First-principles data

Formula, Case, Functional, Mean bond length from Ge to the ligand's O [Å], Mean bond length from Ge to hydroxide [Å], Mean bond length from Ge to water [Å], Number of hydrogen bonds donated to the outer waters, Number of hydrogen bonds accepted from the outer waters
Ge(H3SiO4)2(OH)3(H2O)⁻ (aq), "octahedral, singlet, ligand bound by 2 O, protonated at O ×6; ligand, in any protonation state: silicate", B3LYP-D4/C-PCM with 12 explicit outer waters, 1.887, 1.878, 2.122, 7, 7